DFT results

amorphous-phase InGaZnO₄, O atom (bonded to 1 In, 1 Ga and 1 Zn; 3.92 Å from the defect) at interstitial H (charge -1; as H on metal; nearest metals Ga at 1.6 Å, Zn at 1.8 Å, Ga at 2.9 Å, In at 3.0 Å and Ga at 3.2 Å) by HSE06 on r2SCAN geometries (remark: such values missed their lab check; a learned potential made the glass; usually not the lowest form at this charge) => ¹⁷O quadrupole coupling C_Q (eQV_zz/h) 5.92 MHz